glassy InGaZnO4, O atom (bonded to 1 In, 1 Ga and 1 Zn; to 1 In, 1 Ga and 2 Zn without the defect; 2.58 Å from the defect) at an O vacancy holding one H (charge -1; as H on metal; the missing O was bonded to 3 In and 1 Zn; nearest metals In at 2.1 Å, Zn at 2.3 Å, In at 2.5 Å, In at 2.8 Å and Ga at 3.0 Å)
functional: HSE06 on r2SCAN geometries
remark: such values missed their lab check; a learned potential made the glass; it may ionize in a larger cell; metals trap two of the electrons, and in HSE06 such forms are almost never as stable as charge +1; includes a lasting rearrangement of the glass
oxygen-17 quadrupolar coupling C_Q: 5.31 MHz